First-principles data

We ran DFT-r2SCAN on CrTiN2 [R-3m] and found that its maximum atomic magnetic moment μ_max is 2.23 μB, its μ0M is 0.65 T, its absolute value of the spin polarization at EF is 81 % and its min(E_non-FM) − EFM is 132 meV per magnetic atom.